BaLa2O4 (Fd-3m), at 300 K
functional: r²SCAN
50% thermal conductivity accumulation frequency: 38 cm-1
90% thermal conductivity accumulation frequency: 109 cm-1

Cr2MoSiO6 (P1), at 300 K
functional: r2SCAN+U
50% thermal conductivity accumulation frequency: 88 cm-1
90% thermal conductivity accumulation frequency: 182 cm-1

InGa3Sb4 (P-43m), at 300 K
functional: r2SCAN+rVV10
50% thermal conductivity accumulation frequency: 37 cm-1
90% thermal conductivity accumulation frequency: 83 cm-1

orthorhombic MoWO4 (Cmmm), at 600 K
functional: r2SCAN+U
50% thermal conductivity accumulation frequency: 94 cm-1
90% thermal conductivity accumulation frequency: 258 cm-1

tetragonal Ta6Cs8O19 (I4/m), at 600 K
functional: r²SCAN
50% thermal conductivity accumulation frequency: 23 cm-1
90% thermal conductivity accumulation frequency: 403 cm-1

MnGe(BO3)2 (R-3), at 600 K
functional: r2SCAN+U
50% thermal conductivity accumulation frequency: 102 cm-1
90% thermal conductivity accumulation frequency: 283 cm-1

monoclinic VAlO3 (P21/m), at 300 K
functional: r2SCAN+U
50% thermal conductivity accumulation frequency: 96 cm-1
90% thermal conductivity accumulation frequency: 265 cm-1

orthorhombic LiH2AsO4 (Pna21), at 300 K
functional: r²SCAN
50% thermal conductivity accumulation frequency: 36 cm-1
90% thermal conductivity accumulation frequency: 176 cm-1

monoclinic ScPSe4 (C2/m), at 300 K
functional: r2SCAN+rVV10
50% thermal conductivity accumulation frequency: 34 cm-1
90% thermal conductivity accumulation frequency: 128 cm-1

ZrSi2 (Cmcm), at 300 K
functional: r²SCAN
50% thermal conductivity accumulation frequency: 123 cm-1
90% thermal conductivity accumulation frequency: 241 cm-1

trigonal PtCoF6 (P-31c), at 300 K
functional: r2SCAN+U
50% thermal conductivity accumulation frequency: 55 cm-1
90% thermal conductivity accumulation frequency: 155 cm-1

α-HfF4, at 600 K
functional: r²SCAN
50% thermal conductivity accumulation frequency: 67 cm-1
90% thermal conductivity accumulation frequency: 128 cm-1